Calculated properties

Compound  System  Functional  Remark  net Mo growth per cycle at 200 °C [atoms/nm²]
Cp2MoH2/CH₃CH₂I/H₂ thermal ALD process for Mo on Mo(110)  doses: 10 Pa for 2 s then 100 Pa for 10 s then 100 Pa for 10 s, with 5 s purges  a mean-field microkinetic model on r²SCAN+rVV10//rev-vdW-DF2 (worse than guessing on published processes)  this model missed its lab check; the model has no sink for the precursor's carbon, so any that stays limits growth; no growth of Mo, with solid MoC favoured; that may be false, as this functional puts deposition too far uphill  0.00